Simulation summary

Formula, Symmetry, measured, Theory, Result
Ga4CdBaO8, "P-31m, trigonal", -, r2SCANh, calculated minimum vertical gap between the valence and conduction bands 3.68 eV; calculated band gap with SOC 3.62 eV; crystal density 5.85 g/cc; formation energy ΔE_cp relative to the most competing phases 20 meV per atom
GaInAg2O4, "P-3m1, trigonal", -, r2SCANh, calculated minimum vertical gap between the valence and conduction bands 2.58 eV; calculated band gap with SOC 1.62 eV; crystal density 7.28 g/cc; formation energy ΔE_cp relative to the most competing phases 50 meV per atom
ZnGeAsP, "Cc, monoclinic", -, HSE06, calculated minimum vertical gap between the valence and conduction bands 1.63 eV; crystal density 4.73 g/cc; formation energy ΔE_cp relative to the most competing phases 3 meV per atom
CdMgS2, "I-42d, tetragonal", -, HSEsol, calculated minimum vertical gap between the valence and conduction bands 3.17 eV; calculated band gap with SOC 3.15 eV; crystal density 3.56 g/cc; formation energy ΔE_cp relative to the most competing phases 31 meV per atom
Co3O5B ludwigite, -, -, HSE06, calculated minimum vertical gap between the valence and conduction bands 2.97 eV; crystal density 5.43 g/cc; formation energy ΔE_cp relative to the most competing phases 55 meV per atom
LiMg2InTe4, I-42m, -, HSE06+D3, calculated minimum vertical gap between the valence and conduction bands 2.81 eV; crystal density 4.47 g/cc; formation energy ΔE_cp relative to the most competing phases 37 meV per atom
TaCsB2O6, "Pmn2_1, orthorhombic", -, HSE06, calculated minimum vertical gap between the valence and conduction bands 5.27 eV; calculated band gap with SOC 4.93 eV
Cu2Ga2TeS3, C2, -, HSE06, calculated minimum vertical gap between the valence and conduction bands 1.81 eV; crystal density 4.87 g/cc; formation energy ΔE_cp relative to the most competing phases 40 meV per atom
ZrSiTe4, Cmc21, -, HSE06, calculated minimum vertical gap between the valence and conduction bands 0.78 eV
rock-salt BaPo, -, -, HSE06, calculated minimum vertical gap between the valence and conduction bands 2.59 eV; calculated band gap with SOC 1.31 eV
Zn4CaTe5, "I-4m2, tetragonal", -, HSE06, calculated minimum vertical gap between the valence and conduction bands 2.17 eV
Ag2SiS3, "P2_1/c, monoclinic", "density 4.3988 g/cm³ (monoclinic, calculated from X-ray cell)", HSE06, calculated minimum vertical gap between the valence and conduction bands 2.69 eV; crystal density 4.25 g/cc; formation energy ΔE_cp relative to the most competing phases -1 meV per atom